DFT results

Calculations on the reaction Bi (adatom) + P (top layer) → Bi (top layer) + P (adatom) (an adatom's exchange into the top layer) on clean GaP(110) surface (surface supercell of 1.25 nm²) with HSE06-D3(BJ)//r2SCAN+rVV10 (remark: not checked against measurements) yield a ΔE_rxn of 1.14 eV and a reaction energy for forming the product at the most favourable site found of 1.04 eV.

Calculations on an O atom (bonded to 2 In and 2 Zn; 2.68 Å from the defect) at an O vacancy holding one H (charge +1; as H on metal; the missing O was bonded to 3 In and 1 Ga; nearest metals Ga at 1.9 Å, In at 2.3 Å, In at 2.4 Å, In at 2.5 Å and In at 3.0 Å) in amorphous InGaZnO4 of low density (5.53 g/cm³) with LAK on r2SCAN geometries (remark: such values missed their lab check; a learned potential made the glass) yield a ¹⁷O quadrupolar coupling constant C_Q of -1.60 MHz.

With r2SCAN-D4//ωB97X-D3(BJ), we obtain for gaseous CrCl⁻ (septet, anion of: chromium monochloride) (remark: the quintet is spin-contaminated, so the true gap may differ much; a ground state's spin is unsure) an electronic energy of the S = 2 state relative to the S = 3 state of 0.36 eV.

Calculations on the gas-phase dissociative electron attachment e⁻ + SiOI2 → SiOI⁻ + I with ωB97M-V//ωB97X-D3(BJ) (remark: not checked against measurements) yield a thermochemical threshold E_th(0 K) of -0.81 eV.

With rev-vdW-DF2, we obtain for the reaction H2O* + I* → HI* + OH* on Cu(111) an oxygen-hydrogen distance in the activated complex (bond being broken) of 2.42 angstrom, a H–I distance in the transition state, forming bond of 1.64 angstrom, a modulus of the imaginary harmonic frequency of the transition structure on a rigid slab of 216 1/cm, a net atomic Bader charges summed over the adsorbate in the transition state of -0.51 e and a ZPE correction to the forward barrier of -0.16 eV.

Calculations on O-vacancy defect near the interface of an amorphous Al2O3 film on amorphous InGa3Zn2O8 (5.1 Å into the amorphous Al2O3 from interface 2, total charge 0, reaction: the O vacancy + H2 → 2 H on its cations) with RPBE (remark: one path at one site in one model; not checked against measurements) yield a ΔE_TS vs. neutral site + H2(g) of 1.87 eV and a ΔE_FS vs. neutral site + H2(g) of 0.49 eV.

Calculations on a Rh interstitial defect (Rh_i) in GaN (total spin moment of 1 μB in the +2 charge state and 2 μB in the +1 charge state) with HSE06 + one-dimensional multiphonon theory (remark: from an extrapolated curve; such values missed their lab check badly, and real capture can be far faster) yield a direct MPE hole capture cross section at 300 K (initial charge +1) of 3.8e-19 cm², a direct MPE hole capture cross section at 150 K (initial charge +1) of 3e-20 cm², a direct MPE hole capture cross section at 450 K (initial charge +1) of 1.8e-18 cm², a direct multiphonon rate coefficient for hole capture at T = 300 K into the defect with initial charge q = +1 of 3.8e-12 cm³/s and a thermal activation energy of σ_p near 300 K, hole capture by the defect in charge state +1 of 0.10 eV.

With LAK on r2SCAN geometries, we obtain for a Zn atom (bonded to 4 O; 3.56 Å from the defect) at interstitial H (charge -1; as H on metal; nearest metals Zn at 1.6 Å, In at 2.2 Å, Ga at 2.2 Å, Ga at 3.3 Å and Zn at 3.6 Å) in amorphous InGaZnO_x (In/Ga/Zn molar ratio 1/2/1) (remark: such values missed their lab check; a learned potential made the glass; usually not the lowest form at this charge; includes a lasting rearrangement of the glass) a C_Q (e²qQ/h) of ⁶⁷Zn of -10.5 MHz.

Calculations on an In atom (with a share of the trapped electrons; neighbours O at 2.07, 2.16, 2.25 and 2.55 Å; nearest metal Ga at 2.57 Å; 5.26 Å from the defect) at interstitial H (charge -1; as a hydroxyl; nearest metals In at 2.6 Å, Ga at 2.7 Å, In at 2.7 Å, In at 3.1 Å and Zn at 3.2 Å) in amorphous InGaZnO_x (In/Ga/Zn molar ratio 10/1/1) with LAK on r2SCAN geometries (remark: such values missed their lab check, which had only other elements; a learned potential made the glass; metals trap two of the electrons, and in HSE06 such forms are almost never as stable as charge +1; includes a lasting rearrangement of the glass) yield a C_Q (e²qQ/h) of ¹¹⁵In of -373 MHz and an EFG asymmetry parameter η of 0.48.

Calculations on Ta on the Ga site (Ta_Ga) in GaAs (neutral charge state, spin magnetic moment 2 μ_B) with PBEsol (partly with r2SCAN force constants) + T-matrix and Boltzmann transport (remark: the same calculation in r2SCAN missed its lab check; leaves out scattering by the defect's spin or reorientation; from a small supercell, whose images affect the defect strongly) yield a critical defect concentration for a 10% drop in κ_L at 300 K of 8.2e+18 cm⁻³ and a critical defect concentration for a 50% drop in κ_L at 300 K of 1.7e+20 cm⁻³.

Calculations on gaseous RuH2Cl2⁻ (anion of: dichlorodihydridoruthenium) with ωB97M-V//ωB97X-D3(BJ) yield a multiplicity of the electronic ground state of 2.

Calculations on the gas-phase ion-pair formation e⁻ + BMe2(iPr) → BMe(iPr)⁺ + CH3⁻ + e⁻ with CCSD(T)//ωB97X-D3(BJ) (remark: not checked against measurements) yield a thermochemical threshold E_th(0 K) of 10.25 eV.